First-principles data

Ru-site Pt in amorphous Ru50Zr50, averaged over the different sites by PBEsol on r2SCAN geometries (remark: not checked against measurements; a learned potential made the glass; sites were chosen for an easy hop of the host's atom) -> vacancy binding energy, Eb, with a neighbouring Ru vacancy (positive if attractive) 0.03 eV, energy barrier for hopping into an adjacent Ru vacancy 0.99 eV
Ru-site Sb in amorphous Ru50Ta50, averaged over the different sites by DFT (r2SCAN) (remark: not checked against measurements; a learned potential made the glass; only 1 site gave a value; sites were chosen for an easy hop of the host's atom) -> vacancy binding energy, Eb, with a neighbouring Ru vacancy (positive if attractive) 0.49 eV, energy barrier for hopping into an adjacent Ru vacancy 0.94 eV